lanthanum metaborate in R3, rhombohedral / PBE / energy of formation: -2.71 eV/atom
Y$_{2}$MnFeO$_{6}$ in P2$_{1}$/c, monoclinic / r2SCAN / energy of formation: -2.92 eV/atom
RbSb(BF$_{4}$)F$_{3}$ in R3m, rhombohedral / PBE / energy of formation: -2.71 eV/atom
MnFeCl$_{6}$ in P1, triclinic / r²SCAN+U+rVV10 / energy of formation: -1.15 eV/atom
NaZn$_{2}$GaSe$_{4}$ in R$\bar{3}$m, rhombohedral / r²SCAN+rVV10 / energy of formation: -0.84 eV/atom
CrRh in P6$_{3}$/mmc, hexagonal / r2SCAN / energy of formation: -0.07 eV/atom
Ba$_{2}$HgMoO$_{6}$ in R$\bar{3}$, rhombohedral / r2SCAN / energy of formation: -2.29 eV/atom
tetragonal barium dioxide in I4/mmm, tetragonal / r²SCAN+rVV10 / energy of formation: -2.17 eV/atom; vs experiment: formation enthalpy = -634 kJ/mol (298 K)